Computed values

At the LDA on r²SCAN+rVV10 geometries level, the short-circuited Ru(0001)/Pca2_1-Hf0.5Zr0.5O2(111)/Ru(0001) heterostructure (6 cation planes thick, ordered alloy, hcp Ru strained to fit the film, abrupt single-domain model, polarization counted from cubic fluorite, with 1/2 O added and 1/2 H added for each outermost cation at its top interface, polarized toward the top interface) (remark: not checked against measurements; the film became distorted at an interface) shows a shift of the top interface's electron barrier from the stoichiometric interface's of 0.53 eV.

According to r²SCAN+rVV10, a shorted capacitor of polar (Pca21) Hf0.5Zr0.5O2 (001) between Mo(110) electrodes (8 cation planes thick, ordered alloy, bcc Mo strained to fit the film, abrupt single-domain model, polarization counted from cubic fluorite, with 1 O removed for each outermost cation at its top interface, polarized away from the top interface) (remark: not checked against measurements) has a shift of the top interface's electron barrier from the stoichiometric interface's of -0.24 eV.

At the r²SCAN+rVV10 level, the short-circuited W(110)/Pca2_1-Hf0.5Zr0.5O2(001)/W(110) heterostructure (8 cation planes thick, ordered alloy, bcc W strained to fit the film, abrupt single-domain model, polarization counted from cubic fluorite, with Ti in place of all the outermost cations at its top interface, polarized toward the top interface) (remark: not checked against measurements) shows a shift of the top interface's electron barrier from the stoichiometric interface's of 0.07 eV.

At the PBEsol on r²SCAN+rVV10 geometries level, the CoSi2(001)/Pca2_1-Hf0.5Zr0.5O2(001)/CoSi2(001) junction in short circuit with Si termination of both electrodes (8 cation planes thick, ordered alloy, fluorite-type CoSi2 strained to fit the film, abrupt single-domain model, polarization counted from cubic fluorite, with 1 O removed for each outermost cation at its top interface, polarized away from the top interface) (remark: not checked against measurements; the electrode is strained by up to 5.1%) shows a shift of the top interface's electron barrier from the stoichiometric interface's of -0.02 eV.

According to TASK on r²SCAN+rVV10 geometries, a short-circuited Al(111)/wurtzite Al0.67Sc0.33N(0001)/Al(111) capacitor (8 cation planes thick, ordered alloy with zigzag chains of the rarer cation, fcc Al strained to fit the film, abrupt single-domain model, with 2/3 N added for each outermost cation at its top interface, polarized away from the top interface) (remark: not checked against measurements; an electrode reconstructed; an electrode reconstructed in the reference capacitor) has a shift of the top interface's electron barrier from the stoichiometric interface's of 0.04 eV.

According to r²SCAN+rVV10, a P4mm BaTiO3(001) ferroelectric capacitor with SrO-terminated SrRuO3(001) top and bottom electrodes in short circuit (17 cation planes thick, ending in TiO2, cubic perovskite SrRuO3 strained to fit the film, abrupt single-domain model, with Hf in place of all the outermost cations at its top interface, polarized away from the top interface) (remark: not checked against measurements) has a shift of the top interface's electron barrier from the stoichiometric interface's of -0.08 eV.

At the RPBE on r²SCAN+rVV10 geometries level, a short-circuited Pt(111)/wurtzite Al0.67Sc0.33N(0001)/Pt(111) capacitor (8 cation planes thick, ordered alloy with zigzag chains of the rarer cation, fcc Pt strained to fit the film, abrupt single-domain model, with 2/3 N added for each outermost cation at its top interface, polarized toward the top interface) (remark: not checked against measurements) shows a shift of the top interface's electron barrier from the stoichiometric interface's of -0.01 eV.

According to PBEsol on r²SCAN+rVV10 geometries, a shorted capacitor of tetragonal (P4mm) PbTiO3 (001) between Pt(001) electrodes (17 cation planes thick, ending in TiO2, fcc Pt strained to fit the film, abrupt single-domain model, with Hf in place of all the outermost cations at its top interface, polarized away from the top interface) (remark: not checked against measurements) has a shift of the top interface's electron barrier from the stoichiometric interface's of -0.21 eV.

According to TASK on r²SCAN+rVV10 geometries, a wurtzite Al0.67Sc0.33N(0001) film sandwiched between Ti-terminated TiN(111) electrodes under short-circuit conditions (8 cation planes thick, ordered alloy with zigzag chains of the rarer cation, rock-salt TiN strained to fit the film, abrupt single-domain model, with 1 N added for each outermost cation at its top interface, polarized toward the top interface) (remark: not checked against measurements; the electrode is strained by up to 5.6%) has a shift of the top interface's electron barrier from the stoichiometric interface's of 0.34 eV.